According to MS2, a Cl_{S} center in a sheet of MoS₂ (with 12.5% chlorine) (remark: doubtful) has a work function φ of 4.14 eV.
At the GGA-PBEsol level, the (001) surface of Nb3Au2 (space group I4/mmm) (15.1 Å film) shows a work function φ of 4.89 eV.
According to GGA-PBEsol, the (100) surface of TaTiRu₂ (space group Pmma) (4.4 Å thick layer) has a work function φ of 4.46 eV.
At the GGA-PBEsol level, an ultrathin sheet of Zr₂TiSnS₅Se₃ (remark: doubtful) shows a work function φ of 5.91 eV.
According to GGA-PBE, the (101̄0) surface of ScHf₃ (space group P6₃/mmc) (11.1 Å thick layer) has a work function φ of 3.56 eV.
According to r2SCAN+SOC, the (100) surface of Ta₂CN (space group Imm2) (4.5 Å thick layer) has a work function φ of 4.25 eV.
According to GGA-PBE, the (100) surface of Ru₅Ni (space group Pmn2₁) (4.1 Å thick layer) has a work function φ of 4.41 eV.
At the GGA-PBE level, the (110) surface of Hf2RuNi (space group P4/mmm) (4.5 Å film) shows a work function φ of 3.85 eV.